DFT results

[DFT-r2SCAN] Ca9Y2O12 (0 1 0) surface (space group C2/m): surface energy = 1.4 J/m2
[DFT-r2SCAN] Tb2CdTe4 (1 0 0) surface (space group Fd-3m) (remark: may be polar): surface energy = 0.5 J/m2
[DFT-r2SCAN] Ta2Ru4SnGe (space group I41/amd), (103) surface: surface energy = 1.7 J/m2
[DFT-PBEsol] TmV17B36 (0001) surface (space group P6/mmm): surface energy = 2.9 J/m2
[DFT-r2SCAN] Ta2V3S8 (3 1 -2) surface (space group C2/m): surface energy = 0.7 J/m2
[DFT-r2SCAN] Cs4KSnWO3F9 (1 1 2) surface (space group Pm): surface energy = 0.2 J/m2
[DFT-r2SCAN] Ti3TaN2 (1 0 1) surface (space group Cmcm): surface energy = 2.5 J/m2
[DFT-r2SCAN] Re3Ir (space group P63/mmc), (10-11) surface: surface energy = 3.6 J/m2
[DFT-r2SCAN] K2NbO3Cl (1 0 7) surface (space group I4mm): surface energy = 0.5 J/m2
[DFT-PBEsol] Pt2Zn (1 0 1) surface (space group Pmma): surface energy = 1.7 J/m2
[r2SCAN+rVV10] Ir2Te3Se3 (space group Pmn21), (010) surface: surface energy = 0.8 J/m2
[r2SCAN+rVV10] Mg8MoSn7Sb16 (1 1 2) surface (space group P-4): surface energy = 0.6 J/m2